Calculated properties

DD-RSH-CAM gives a Ti interstitial defect in alpha-aluminium fluoride (R-3c) (remark: a lower state may be missing; the guest may have taken a host atom's site; the carriers may be the host's own; a charge may not be stable; this method missed its lab check) a maximum stable charge state, q$_{max}$ of 4 e.
DD-PBE0 on HSE06 geometries gives an O monovacancy neighboring a H interstitial defect in HZO (HfZrO$_4$) (Pc) (polar orthorhombic phase, Hf and Zr in alternate (001) planes, charge -2, spin 1/2, on the O site with 1 Hf and 2 Zr at a mean 2.11 Å, about C1 symmetry, nucleus: Zr with 1 H at 1.99 Å and 6 O at 2.12 to 2.48 Å, with the most spin) (remark: not checked against measurements) a ⁹¹Zr nuclear quadrupole coupling constant (NQCC) of 21.4 MHz.
harmonic transition-state theory on RPBE//rev-vdW-DF2 gives splitting of Ir(PF$_3$)$_3$* into co-products Ir(PF$_3$)$_2$* and PF$_3$* on the (111) face of iridium (remark: no saddle, as the path falls straight to the products) a log10 of the rate constant of the forward reaction in s⁻¹ at 200 °C of 10.2, a log10 of the rate constant of the forward reaction in s⁻¹ at 300 °C of 10.6, a log10 of the rate constant of the forward reaction in s⁻¹ at 400 °C of 10.8 and a common logarithm of the rate constant of the back reaction in s⁻¹ per site, at 300 °C and unit coverages of 7.1.
r2SCAN+rVV10 gives the etch step (*O)3Si(OH) + HF(g) + HF(g) → (*O)3SiF + HF(g) + H2O(g) (HF replacing OH, with a second HF as the proton's relay) on α-quartz SiO2(10-10) with 7.6 vicinal silanols per nm² (1.31 nm² cell) (remark: not checked against measurements) a total binding energy of the two coadsorbed reactants relative to the free molecules and surface (negative if bound) of -1.18 eV, an E(separated products) − E(separated reactants) of 0.03 eV, a ΔE$_{rxn}$ from isolated reactants to adsorbed products (before desorption) of -1.06 eV and a ΔE$_{des}$ for removal of both gas-phase products of 1.09 eV.